Computed values

Calculations on a Zn atom (bonded to 5 O; 3.84 Å from the defect) at an O vacancy holding one H (charge +1; as H on metal; the missing O was bonded to 1 In, 1 Ga and 2 Zn; nearest metals Zn at 1.7 Å, Zn at 1.8 Å, Ga at 2.1 Å, In at 3.0 Å and Zn at 3.2 Å) in amorphous InGaZnO4 (cooled at 3 K/ps) with DFT-r2SCAN (remark: not checked against measurements; a learned potential made the glass; includes a lasting rearrangement of the glass; without the cell's charged background, about 0.2 eV higher per unit of positive charge; with the core hole its sign may differ) yield an initial-state Zn 1s core-level binding energy shift relative to the Zn average in the defect-free film of 0.12 eV and a Zn 1s BE shift (initial state only, same atom, defective minus pristine) of -0.06 eV.
Calculations on a Zn atom (bonded to 4 O; 3.42 Å from the defect) at an O vacancy (charge +2; the missing O was bonded to 3 In; nearest metals In at 2.5 Å, In at 2.5 Å, In at 2.5 Å, In at 3.3 Å and Zn at 3.4 Å) in amorphous mixed oxide of indium, gallium and zinc in the atomic proportions 2:1:2 with DFT-r2SCAN (remark: not checked against measurements; a learned potential made the glass; includes a lasting rearrangement of the glass; without the cell's charged background, about 0.2 eV higher per unit of positive charge; with the core hole its sign may differ) yield an initial-state Zn 1s core-level binding energy shift relative to the Zn average in the defect-free film of -0.07 eV and a Zn 1s BE shift (initial state only, same atom, defective minus pristine) of -0.16 eV.
With DFT-r2SCAN, we obtain for a Zn atom (bonded to 4 O; 3.16 Å from the defect) at an O vacancy (charge +2; the missing O was bonded to 1 In and 3 Zn; nearest metals Zn at 2.2 Å, In at 2.4 Å, Zn at 2.8 Å, Ga at 3.0 Å and Zn at 3.0 Å) in amorphous mixed oxide of indium, gallium and zinc in the atomic proportions 1:3:6 (remark: not checked against measurements; a learned potential made the glass; without the cell's charged background, about 0.2 eV higher per unit of positive charge; with the core hole its sign may differ) an initial-state Zn 1s core-level binding energy shift relative to the Zn average in the defect-free film of 0.13 eV and a Zn 1s BE shift (initial state only, same atom, defective minus pristine) of -0.10 eV.
With DFT-r2SCAN, we obtain for a Zn atom (bonded to 4 O; 3.17 Å from the defect) at interstitial H (charge -1; as H on metal; nearest metals Zn at 1.6 Å, In at 2.1 Å, Zn at 2.6 Å, Zn at 3.2 Å and Zn at 3.2 Å) in amorphous In-Zn oxide (In:Zn = 1:5) (remark: not checked against measurements; a learned potential made the glass; usually not the lowest form at this charge; without the cell's charged background, about 0.2 eV higher per unit of positive charge; with the core hole its sign may differ) an initial-state Zn 1s core-level binding energy shift relative to the Zn average in the defect-free film of 0.32 eV and a Zn 1s BE shift (initial state only, same atom, defective minus pristine) of -0.13 eV.
Calculations on a Zn atom (bonded to 4 O; to 5 O without the defect; 2.27 Å from the defect) at an O vacancy (charge 0; the missing O was bonded to 1 In and 3 Zn; nearest metals In at 1.6 Å, Zn at 1.8 Å, Zn at 2.3 Å, Zn at 2.4 Å and Ga at 3.6 Å) in amorphous mixed oxide of indium, gallium and zinc in the atomic proportions 1:1:2 with DFT-r2SCAN (remark: not checked against measurements; a learned potential made the glass; with the core hole its sign may differ) yield an initial-state Zn 1s core-level binding energy shift relative to the Zn average in the defect-free film of 0.73 eV and a Zn 1s BE shift (initial state only, same atom, defective minus pristine) of 0.66 eV.
With DFT-r2SCAN, we obtain for a Zn atom (bonded to 4 O; 3.59 Å from the defect) at an O vacancy (charge +2; the missing O was bonded to 3 Ga; nearest metals Ga at 2.3 Å, Ga at 2.3 Å, Ga at 2.6 Å, Ga at 2.8 Å and Ga at 3.5 Å) in gallium zinc oxide (amorphous, 5 Ga per 1 Zn) (remark: not checked against measurements; a learned potential made the glass; without the cell's charged background, about 0.2 eV higher per unit of positive charge; with the core hole its sign may differ) an initial-state Zn 1s core-level binding energy shift relative to the Zn average in the defect-free film of 0.36 eV and a Zn 1s BE shift (initial state only, same atom, defective minus pristine) of 0.09 eV.
With DFT-r2SCAN, we obtain for a Zn atom (bonded to 4 O; 2.54 Å from the defect) at interstitial H (charge +1; as a hydroxyl; nearest metals Zn at 2.4 Å, Zn at 2.4 Å, Zn at 2.5 Å, Zn at 2.9 Å and Zn at 2.9 Å) in indium zinc oxide (amorphous, 1 In per 3 Zn) (remark: not checked against measurements; a learned potential made the glass; without the cell's charged background, about 0.2 eV higher per unit of positive charge; with the core hole its sign may differ) an initial-state Zn 1s core-level binding energy shift relative to the Zn average in the defect-free film of 0.15 eV and a Zn 1s BE shift (initial state only, same atom, defective minus pristine) of 0.41 eV.